First-principles data

Calculations on SnCa$_6$S$_8$ (Fm$\bar{3}$m) with HSE06 (remark: with a line 92% as strong at 210 cm⁻¹) yield a ν (strongest IR line, HSE06) of 241 1/cm.
Calculations on BeTb$_6$I$_{12}$ (R$\bar{3}$) with HSE06 yield a ν (strongest IR line, HSE06) of 450 1/cm, a HSE06 I$_{IR}$ of the most intense line of 3576 km/mol per formula unit, a summed intensity of all IR-active modes per unit volume with the HSE06 hybrid functional of 8.73 km/mol per Å³, a HSE06-calculated ratio of the strongest infrared line's strength to the summed strength of all lines of 54 % and a maximum phonon frequency ω$_{max}$ at Γ (HSE06, no NAC) of 465 1/cm.
Calculations on yttrium orthoscandate (YScO$_3$) (R$\bar{3}$) with HSE06+D3 (remark: with a line 97% as strong at 405 cm⁻¹) yield a ν (strongest IR line, HSE06) of 320 1/cm.
With HSE06, we obtain for CeBa$_2$O$_4$ (P$\bar{6}$2m) (remark: with a line 90% as strong at 158 cm⁻¹) a ν (strongest IR line, HSE06) of 368 1/cm.
Calculations on Ti$_3$Cu$_3$O$_8$ (C2/m) with HSE06 yield a ν (strongest IR line, HSE06) of 226 1/cm, a HSE06 I$_{IR}$ of the most intense line of 5369 km/mol per formula unit, a summed intensity of all IR-active modes per unit volume with the HSE06 hybrid functional of 124.82 km/mol per Å³, a HSE06-calculated ratio of the strongest infrared line's strength to the summed strength of all lines of 28 % and a maximum phonon frequency ω$_{max}$ at Γ (HSE06, no NAC) of 783 1/cm.
Calculations on RuScBa$_3$O$_6$ (R$\bar{3}$c) with HSE06 (remark: with a line 84% as strong at 287 cm⁻¹) yield a ν (strongest IR line, HSE06) of 516 1/cm.
Calculations on CuPrRaS$_3$ (Pnma) with HSE06 (remark: with a line 92% as strong at 180 cm⁻¹) yield a ν (strongest IR line, HSE06) of 201 1/cm.
Calculations on NiSb2O6 (P42/mnm) with HSE06 (remark: with a line 99% as strong at 481 cm⁻¹) yield a ν (strongest IR line, HSE06) of 669 1/cm.
Calculations on potassium hydride (KH) (Cmcm) with HSE06 (remark: with a line 96% as strong at 451 cm⁻¹) yield a ν (strongest IR line, HSE06) of 274 1/cm.
With HSE06, we obtain for nickel(II) stannate (NiSnO$_3$) (R$\bar{3}$) (remark: with a line 95% as strong at 349 cm⁻¹) a ν (strongest IR line, HSE06) of 457 1/cm.
Calculations on MnZn$_2$O$_3$ (Cmc2$_1$) with HSE06+D3 (remark: with a line 96% as strong at 413 cm⁻¹) yield a ν (strongest IR line, HSE06) of 387 1/cm.
With HSE06+D3, we obtain for dithallium oxide (Tl$_2$O) (P$\bar{3}$m1) (remark: with a line 91% as strong at 298 cm⁻¹) a ν (strongest IR line, HSE06) of 137 1/cm.